When a Li-on-Ga substitution next to a B-on-Ga substitution in wurtzite gallium nitride (space group P6_3mc) (charge -1, spin 1/2, about C1 symmetry, nucleus: Ga with 4 N at 1.94 to 2.00 Å, 3.27 Å from the atom with the most spin) is calculated with DD-PBE0 on HSE06 geometries (remark: the isotropic part lacks core polarization), the A_iso(⁶⁹Ga) is -9.79 MHz and the ⁶⁹Ga anisotropic hyperfine parameter b (A∥ = a + 2b) is 0.62 MHz.